orthorhombic BGa2P3 [Cmc21]
functional: PBEsol+D3
cell volume per atom: 16.8 Å^3/atom

tetragonal ordered CdSe0.8Te0.2 [I4/mmm]
functional: DFT-LDA
cell volume per atom: 22.9 Å^3/atom

CuAu-ordered Ga2PAs [P-4m2]
functional: AM05
cell volume per atom: 21.4 Å^3/atom

rhombohedral AuCoFe3Ti [R3m]
functional: EAM (force field)
cell volume per atom: 13.2 Å^3/atom